Simulation summary

| compound | space group | theory | result |
|---|---|---|---|
| BaRh2GaAs | I4mm | r2SCAN | D(E) averaged from about 0.4 eV below to about 0.4 eV above E_F 0.313 states/eV per atom |
| C6SiSn5 | Cm, #8 | PBEsol | D(E) averaged from about 0.4 eV below to about 0.4 eV above E_F 0.146 states/eV per atom; highest Γ-point phonon frequency of the simulation cell 1009 cm⁻¹; mixing energy relative to SiC and SnC in the Imm2 structure 69.76 meV per atom |